When a film, in (100) orientation, of InSb (about 12 Å thick, with phosphorus in place of the outermost antimony) is calculated with LDA, the E$_{vac}$ − E$_F$ is 4.7 eV. We ran GGA-PBEsol on the Ti$_3$AlN$_4$ (11-20) surface (space group P3m1) (thickness t = 8.0 Å) and found that its E$_{vac}$ − E$_F$ is 3.5 eV. We ran GGA-PBEsol on the AgAl$_3$ (001) surface (space group C2/m) (thickness t = 4.8 Å) and found that its E$_{vac}$ − E$_F$ is 4.3 eV. We ran GGA-PBE on the (110) surface of HfZrC2 (space group P4/mmm) (7.0 Å film) and found that its E$_{vac}$ − E$_F$ is 3.9 eV. We ran GGA-PBE on the NiAs-type PtSb (11-20) surface (space group P6$_3$/mmc) (thickness t = 6.3 Å) and found that its E$_{vac}$ − E$_F$ is 4.7 eV. We ran r²SCAN on the HfPtSi$_2$ (010) surface (space group Pmn2$_1$) (thickness t = 17.1 Å) and found that its E$_{vac}$ − E$_F$ is 3.8 eV. We ran GGA-PBEsol on the B1 InN (001) surface (thickness t = 13.9 Å) (remark: doubtful) and found that its E$_{vac}$ − E$_F$ is 4.3 eV. When the TaNbC$_2$ (110) surface (space group P4/mmm) (thickness t = 8.9 Å) is calculated with GGA-PBEsol, the E$_{vac}$ − E$_F$ is 3.7 eV. When the BaMn$_2$P$_2$ (101) surface (space group I4/mmm) (thickness t = 7.2 Å) is calculated with GGA-PBEsol, the E$_{vac}$ − E$_F$ is 3.9 eV. When a film, in (0001) orientation, of WSi$_2$ (about 9 Å thick, with copper in place of the outermost silicon) is calculated with RPBE, the E$_{vac}$ − E$_F$ is 4.7 eV. We ran GGA-PBE on the (110) surface of ZrMnAuIn (space group P4mm) (4.9 Å film) and found that its E$_{vac}$ − E$_F$ is 4.2 eV. We ran r²SCAN on the MoRu$_3$ (0001) surface (space group P6$_3$/mmc) (thickness t = 12.9 Å) and found that its E$_{vac}$ − E$_F$ is 4.6 eV. We ran PW91 on the YNi$_2$Si$_2$ (100) surface (space group I4/mmm) (thickness t = 6.0 Å) and found that its E$_{vac}$ − E$_F$ is 4.2 eV. We ran LDA on the dhcp Al (0001) surface (thickness t = 7.1 Å) and found that its E$_{vac}$ − E$_F$ is 3.9 eV. In experiments on Al (fcc, Fm-3m), the work function is 4.19 eV. When the Ta$_2$NbIr (110) surface (space group Fm-3m) (thickness t = 9.0 Å) is calculated with optB86b-vdW, the E$_{vac}$ − E$_F$ is 4.8 eV. When the InSn (010) surface (space group C2/m) (thickness t = 5.1 Å) is calculated with WC, the E$_{vac}$ − E$_F$ is 4.0 eV. When the (110) surface of V2CN (space group P4/mmm) (8.3 Å film) is calculated with GGA-PBEsol, the E$_{vac}$ − E$_F$ is 4.1 eV. We ran r²SCAN on the NbMoN$_2$ (11-20) surface (space group P3m1) (thickness t = 5.8 Å) and found that its E$_{vac}$ − E$_F$ is 3.8 eV. When the YPb$_3$ (111) surface (space group Pm-3m) (thickness t = 17.0 Å) is calculated with r²SCAN, the E$_{vac}$ − E$_F$ is 3.8 eV. We ran GGA-PBEsol on the TaNbCN (11-20) surface (space group R3m) (thickness t = 4.7 Å) and found that its E$_{vac}$ − E$_F$ is 4.2 eV. We ran GGA-PBE on the (110) surface of TiTaAl2 (space group Pmmm) (6.9 Å film) and found that its E$_{vac}$ − E$_F$ is 4.5 eV. When the MgAg (110) surface (space group Pm-3m) (thickness t = 4.6 Å) is calculated with LDA, the E$_{vac}$ − E$_F$ is 4.0 eV. When the Au$_2$Cu (0001) surface (space group P-3m1) (thickness t = 19.9 Å) is calculated with WC, the E$_{vac}$ − E$_F$ is 4.9 eV. We ran GGA-PBE on the Nb$_2$WMo$_2$ (0001) surface (space group R-3m) (thickness t = 13.8 Å) and found that its E$_{vac}$ − E$_F$ is 4.0 eV.